DFT results

Task: estimate the PET-OMat-S+D3(BJ) (machine-learned potential) result for ZrHfSSe3 [Cm] (remark: without LO-TO splitting).
Answer: highest Γ-point phonon frequency 294 cm⁻¹

Task: estimate the HSE06 result for Hf_Mo in β-MoB2 [R-3m] (substituted fraction x = 1/8).
Answer: density of states N(E) averaged over approximately E_F ± 0.4 eV 0.211 states/eV per atom

Q: What does GW (G0W0@r2SCAN) give for Ca2SnS4 [Pbam]?
A: The theoretical width of the largest electronic gap close to E_F is 1.939 eV and the theoretical energy of the lowest unoccupied state relative to the highest occupied state is 1.939 eV.
Experimentally, Ca2SnS4 (orthorhombic) has a band gap of 2.32 eV.

Q: What does PBEsol give for a (11-20) slab of Rh7Ir2 [P-31m] (4.6 Å thick)?
A: The workfunction is 5.16 eV.